Simulation summary

YHg in Pm-3m; PBE (remark: doubtful); density of electronic states g(E) within roughly 0.4 eV on either side of the Fermi level 0.942 states/eV per atom
V3MoO8 in Immm; WC; density of electronic states g(E) within roughly 0.4 eV on either side of the Fermi level 0.555 states/eV per atom; DOS spin polarization near EF 41.87 %; largest local spin magnetic moment μ_spin 1.165 μ_B
CaSnPb2 in P4/mmm, Sr(Ca) center, 12.5% Sr doping; PBEsol (remark: doubtful); density of electronic states g(E) within roughly 0.4 eV on either side of the Fermi level 0.396 states/eV per atom
W2Ni3Si Laves phase; LAK; density of electronic states g(E) within roughly 0.4 eV on either side of the Fermi level 0.845 states/eV per atom
Zr2CN in P4/mmm, S(N) center, 1 of 8 replaced; r2SCAN+SOC; density of electronic states g(E) within roughly 0.4 eV on either side of the Fermi level 0.241 states/eV per atom
HfNb3Al2C2 in P3m1, Sc(Nb) center (site 2 of 3), 1 of 12 replaced; PBE; density of electronic states g(E) within roughly 0.4 eV on either side of the Fermi level 0.340 states/eV per atom
Ta3Sb in Pm-3n; r2SCAN; density of electronic states g(E) within roughly 0.4 eV on either side of the Fermi level 0.405 states/eV per atom
VTaNbC3 in P3m1, neutral vanadium antisite on the Nb site, supercell size: 24 atoms; PBEsol; density of electronic states g(E) within roughly 0.4 eV on either side of the Fermi level 0.420 states/eV per atom
L12 Ag3In; optB86b-vdW; density of electronic states g(E) within roughly 0.4 eV on either side of the Fermi level 0.316 states/eV per atom
Na5Cd2As3 in I4/mmm, neutral Cd vacancy, 30-atom cell; r2SCAN; density of electronic states g(E) within roughly 0.4 eV on either side of the Fermi level 0.425 states/eV per atom
CsCl-type LiHg in Pm-3m, Pb(Hg) center, 1 of 16 replaced; r2SCAN; density of electronic states g(E) within roughly 0.4 eV on either side of the Fermi level 0.297 states/eV per atom
ZrAs2 (zirconium diarsenide) in Pnma; LDA; density of electronic states g(E) within roughly 0.4 eV on either side of the Fermi level 0.189 states/eV per atom
RbW2O6 in Fd-3m; PBEsol; density of electronic states g(E) within roughly 0.4 eV on either side of the Fermi level 0.504 states/eV per atom
LiCuZr4Sb6 in I-42m; SCAN; density of electronic states g(E) within roughly 0.4 eV on either side of the Fermi level 0.517 states/eV per atom
In3NPAs in P3m1, O substituting for N, 11.1% O; PBEsol; density of electronic states g(E) within roughly 0.4 eV on either side of the Fermi level 0.109 states/eV per atom
Hf9Zr in P-6m2, V(Zr)^0 center, supercell size: 40 atoms; LDA; density of electronic states g(E) within roughly 0.4 eV on either side of the Fermi level 0.940 states/eV per atom
WVS4 in P-6m2, As(S) center (next to 3 V), 6.25% As doping; PBE; density of electronic states g(E) within roughly 0.4 eV on either side of the Fermi level 0.342 states/eV per atom; DOS spin polarization near EF -6.70 %; M_tot per cell 3.232 μ_B; largest local spin magnetic moment μ_spin 0.922 μ_B
NbMoS4 in Pmma; GFN1-xTB (tight binding); density of electronic states g(E) within roughly 0.4 eV on either side of the Fermi level 0.578 states/eV per atom
LiPtF6 in R-3, Pt(Li)^0 center, supercell size: 32 atoms; LAK; density of electronic states g(E) within roughly 0.4 eV on either side of the Fermi level 0.492 states/eV per atom
WHf3Se8 in Pmm2, Br(Se) center (site 2 of 4), 1 of 16 replaced; PBE+D3(BJ); density of electronic states g(E) within roughly 0.4 eV on either side of the Fermi level 0.503 states/eV per atom
Ta2Si (ditantalum silicide) in I4/mcm, As(Si) center, 25% As doping; r2SCAN; density of electronic states g(E) within roughly 0.4 eV on either side of the Fermi level 0.571 states/eV per atom
Ni4InSb in P-6m2; r2SCAN; density of electronic states g(E) within roughly 0.4 eV on either side of the Fermi level 0.624 states/eV per atom
ZrTiH2 in Pmmm, Mn(Ti) center, 1 of 8 replaced; PBEsol; density of electronic states g(E) within roughly 0.4 eV on either side of the Fermi level 0.593 states/eV per atom; DOS spin polarization near EF -2.22 %; M_tot per cell 3.137 μ_B; largest local spin magnetic moment μ_spin 2.423 μ_B
Hf2CO in R-3m, S(C) center, 25% S doping; PBEsol; density of electronic states g(E) within roughly 0.4 eV on either side of the Fermi level 0.333 states/eV per atom
Hf3S2Se2Te2, V(Hf)^0 center (next to 1 S, 3 Se and 2 Te) in a sheet, supercell size: 27 atoms; PBEsol; density of electronic states g(E) within roughly 0.4 eV on either side of the Fermi level 0.259 states/eV per atom
FeNiB2 in I-4m2; r2SCAN; density of electronic states g(E) within roughly 0.4 eV on either side of the Fermi level 0.412 states/eV per atom; DOS spin polarization near EF -2.14 %; largest local spin magnetic moment μ_spin 1.475 μ_B
Hf3TiC2N2 in R3m; AM05; density of electronic states g(E) within roughly 0.4 eV on either side of the Fermi level 0.251 states/eV per atom
TaP in Fm-3m; PBE+rVV10L; density of electronic states g(E) within roughly 0.4 eV on either side of the Fermi level 0.621 states/eV per atom
ZrTa5C6 in P-3m1, V(Ta)^0 center (site 1 of 3), supercell size: 36 atoms; PBE; density of electronic states g(E) within roughly 0.4 eV on either side of the Fermi level 0.272 states/eV per atom
Cu4SbAs in P4mm, Cu(As)^0 center, supercell size: 24 atoms; AM05; density of electronic states g(E) within roughly 0.4 eV on either side of the Fermi level 0.327 states/eV per atom
Si6C5Ge in Pmm2; LDA; density of electronic states g(E) within roughly 0.4 eV on either side of the Fermi level 0.079 states/eV per atom
GaAs (gallium(III) arsenide) in P-3m1; rev-vdW-DF2; density of electronic states g(E) within roughly 0.4 eV on either side of the Fermi level 0.483 states/eV per atom